First-principles data

bare Ru(0001) versus amorphous Ta2O5 with 4.7 OH per nm², initial uptake of bis(cyclopentadienyl)ruthenium with no inhibitor, precursor at 10 Pa | transition-state theory on optB88-vdW//r2SCAN+rVV10 (no better than guessing on published processes) (remark: r2SCAN+rVV10 missed its lab check on sticking probabilities; first steps on ideal surfaces, not a film's selectivity; one patch of a glass that a learned potential made; the limits are for a further step that takes 1 s or no time; the slab has a lower form; this approach missed its lab check on selectivity; uptake on Ru(0001) may be too high) | lower bound on the base-10 logarithm of the uptake rate on Ru(0001) relative to Ta2O5 at 150 °C 0.0 | upper estimate of log10 of the uptake rate on Ru(0001) relative to Ta2O5 at 150 °C 11.6
(0001) face of beta-Si3N4 bearing 6.0 NH2 and 6.0 NH species per square nanometre, F atom (in C5HF6O2, which has no bond to the surface; bonded to C; one of 6 alike) of reacted hexafluoroacetylacetone (enol) (split into C5HF6O2 (with no bond to the surface) and H (on N)), adsorbed at a surface density of 0.67 × 10¹⁴ per cm² | HSE06 ΔSCF on r2SCAN+rVV10 geometries (remark: not checked against measurements; other products may be lower) | chemical shift ΔE_b of the F 1s photoelectron line against C-bonded F (1.35 Å from its heavy-atom neighbour) in hexafluoroacetylacetone vapour -2.44 eV
Cu [Fm-3m], Al-Mn complex formed by replacing two Cu atoms with one Al and one Mn, supercell of 108 sites, pair distance 4.40 Å, ideal sites 4.37 Å apart, 2 shared host neighbours | RPBE on rescaled r2SCAN geometries (remark: the same calculation in r2SCAN missed its lab check on indium's pairs in Cu and Ag) | E_bind (> 0 attractive, < 0 repulsive) 0.010 eV
gas-phase ion-pair formation e⁻ + Ir(hfac)(CO) → Ir(CO)⁺ + hfac⁻ + e⁻, hfac: hexafluoroacetylacetonato | B2GP-PLYP-D3(BJ)//ωB97X-D3(BJ) (remark: not checked against measurements) | thermochemical reaction threshold ΔE(0 K) 8.49 eV
amorphous InGaZnO4, O atom (bonded to 1 In, 1 Ga and 2 Zn; 2.87 Å from the defect) at interstitial H (charge +1; as a hydroxyl; nearest metals Zn at 2.5 Å, Zn at 2.5 Å, In at 2.6 Å, Zn at 2.7 Å and Ga at 3.1 Å) | DFT-r2SCAN (remark: such values missed their lab check; a learned potential made the glass; includes a lasting rearrangement of the glass; the sign means little, as η is near 1) | ¹⁷O C_Q 2.08 MHz | asymmetry parameter η of the electric field gradient tensor 0.96
(101) face of low cristobalite (SiO2) bearing 4.9 F atoms per nm², etch step (*O)SiF3 + H(g) → *OH + SiF3(g) (H• breaking the last Si-O back bond, from the O side; once the site has reacted with 2 HF), computational cell spanning 1.63 nm² in the surface plane | transition-state theory on HSE06-D3(BJ)//r2SCAN+rVV10 with a ωB97M-V cluster correction (remark: r2SCAN+rVV10 missed its lab check on barriers; a lower path may exist; semilocal DFT tends to lower or remove radicals' barriers) | common logarithm of the rate in s⁻¹ per empty site for crossing the barrier from the gas at 1 Torr and 25 °C -26.0 | common logarithm of the rate in s⁻¹ per empty site for crossing the barrier from the gas at 1 Torr and 250 °C -12.6 | common logarithm of the rate in s⁻¹ per empty site for crossing the barrier from the gas at 1 Torr and 600 °C -5.5
La2Rh2Cd [P4/mbm], r2SCAN structure | LAK | areal ballistic conductance for transport normal to the (001) plane 0.386 ×10¹⁵ S/m² | areal ballistic conductance for transport normal to the (100) plane 0.282 ×10¹⁵ S/m² | areal ballistic conductance for transport normal to the (110) plane 0.266 ×10¹⁵ S/m² | areal ballistic conductance for transport normal to the (101) plane 0.367 ×10¹⁵ S/m² | areal ballistic conductance for transport normal to the (111) plane 0.353 ×10¹⁵ S/m²
gas-phase dissociation ZrCl2(OMe)⁺ → ZrCl(OMe)⁺ + Cl | ωB97M-V//ωB97X-D3(BJ) (remark: not checked against measurements) | E_diss at 0 K 4.65 eV
substitutional Sb at the Ni site 0.3 Å below the Ni/Si-terminated NiSi(111) surface, shortest axis b, longest axis c, antimony relaxes out of the lattice site | RPBE on rescaled rev-vdW-DF2 geometries (remark: the same calculation in rev-vdW-DF2 missed its lab check on pure metals; reference state: metastable, as a structure with a displaced host atom lies over 1 eV lower) | energy change on moving the impurity to this site from an equivalent site 4.0 Å below the surface -3.66 eV
SiH2I* dissociation to SiH2* + I* on Si-terminated RhSi(011), a MnP-type structure indexed with b < a < c | r2SCAN+rVV10//rev-vdW-DF2 (remark: not checked against measurements) | reaction energy for separately adsorbed reactants and products -0.01 eV
amorphous In-Ga-Zn oxide (In:Ga:Zn = 3:2:1), In atom (bonded to 5 O at 2.03 to 2.44 Å), defect-free, quenched sample 2 | LAK on r2SCAN geometries (remark: such values missed their lab check, which had only other elements; a learned potential made the glass) | ¹¹⁵In NMR quadrupolar coupling parameter C_Q -267 MHz
Si–C cleavage reaction of Si(OH)3-CH2CH2SiH3 (a cluster modeling SiC or SiCO) with HF in water, explicit solvation by 3 further H2O, 1 mol dm⁻³ etchant, by an associative mechanism | ωB97M-V/SMD//B3LYP-D4 (remark: this method missed its lab check) | Gibbs free energy barrier at 25 °C (largest rise from the reactants or any preceding minimum) 163.0 kJ/mol | per-bond log10 TST rate (rate in s⁻¹) for 1 M etchant at T = 25 °C -15.8 | log10 of the dilute-limit bimolecular TST rate constant per bond in M⁻¹ s⁻¹ at 25 °C -15.8